Calculated properties

formula  space group  system  theory  remark  result  experimental value
cubic Hf₂MnRu  Fm3̄m, cubic  -  PBEsol  -  density of states N(E) averaged over approximately EF ± 0.2 eV 0.822 states/eV per atom; average electron speed at the Fermi level 3.744 10⁵ m/s; spin polarization around the Fermi energy -41.45 %; modulus of rigidity (Hill average) 84.68 GPa; aggregate Young's modulus Y (VRH) 221.6 GPa; elastic stiffness constant C11 350.5 GPa  -
tetragonal AgHg₂GaTe₄  I4̄2m, tetragonal  -  MACE-MPA-0 (machine-learned potential)  without LO-TO splitting  highest Γ-point phonon frequency 165 1/cm  -
c-boron nitride  -  [110]–[001] shear strain: +3%  revM11  -  computed band gap Eg 11.28 eV  unstrained BN (cubic, F-43m): band gap = 6.0 eV (uncertainty 0.5 eV, X-ray emission spectra)
tetragonal yttrium selenide fluoride  P4/nmm, tetragonal  -  HSE06  -  computed band gap Eg 1.87 eV  -